DFT results

Within MACE-MPA-0 (machine-learned potential), Ga3Al2As3Bi2 in R3m is found to have a ΔH_f of -0.2 eV per atom.
ScPb2TaO6 in P4/mmm was studied in MACE-MPA-0+D3(BJ) (machine-learned potential), where its ΔH_f equals -2.5 eV per atom.
Sc2Ge2O5 in P-3m1 was studied in rVV10, where its ΔH_f equals -2.3 eV per atom.
PbZnTe2 in P3m1 was studied in PBE+D3, where its ΔH_f equals -0.4 eV per atom.
AgAuS in Cmcm was studied in PW91 (remark: doubtful: it includes the strain energy of another functional's geometry), where its ΔH_f equals 0.1 eV per atom.
Within PBE+U, Ba2CrAsO6 in Fm-3m is found to have a ΔH_f of -2.5 eV per atom.
Within PBE+U, Au2CoGeO4 in Pc is found to have a ΔH_f of -1.1 eV per atom.
LaTiO2Se in P4/mmm was studied in DFT-PBEsol, where its ΔH_f equals -2.4 eV per atom.